DFT results

| compound | space group | case | method | remark | magnetization M [μB/atom] | measured |
|---|---|---|---|---|---|---|
| ZrTi₃VN₅ | I4mm, No. 107 | - | GGA-PBE | - | 0.1 | - |
| Ti₂Cl₃I₂Br | Pm, No. 6 | - | optB88-vdW | - | 0.0 | - |
| Cu3Au-type Ni₃Pt(111) surface | - | film thickness 8.3 Å | GGA-PBEsol | - | 0.6 | - |
| bcc Fe | Im-3m | (111) surface, 8.1 Å film | GGA-PBEsol | - | 2.4 | - |
| RuCoGeSi | P21 | (100) surface, 9.2 Å film | DFT-LDA | - | 0.0 | - |
| Fe₃Co₂Ni | P3̄m1, No. 164 | - | r²SCAN+rVV10 | - | 2.3 | - |
| L12 FeNi3 | Pm-3m | - | DFT-LDA | - | 1.2 | saturation moment per atom = 1.22 μB (single crystal, 300 K, atomically ordered, volume magnetization) |
| molybdenum mononitride | - | (112̄0)-cut slab, ≈9 Å thick, Mo → Ti substitution at the outermost Mo sites | GGA-PBEsol | - | 0.1 | - |
| In | - | (001) film, about 7 Å thick, with Fe for the outermost In | r²SCAN | - | 1.4 | - |
| CaCo2P2 | I4/mmm | (100) surface, 3.8 Å film | r²SCAN | - | 0.3 | - |
| WVO₄ | Cmmm, No. 65 | - | r²SCAN | not the ground state | 0.4 | - |
| rhombohedral chromium(III) chloride | - | 2D sheet, 1 monolayer | LAK | - | 0.8 | - |
| FeCo₂Ni₂ | I4/mmm, No. 139 | - | GGA-PBE | - | 1.4 | - |
| KMnS₂ | C2/c, No. 15 | - | HSE | - | 0.5 | - |
| Fe₂CuNi(110) surface | P4/mmm, No. 123 | film thickness 3.6 Å | DFT-LDA | - | 1.7 | - |
| CoCu₂ | - | (0001)-cut slab, parent-cubic {111} orientation, with a thickness of about 13 Å | GGA-PBE | - | 0.5 | - |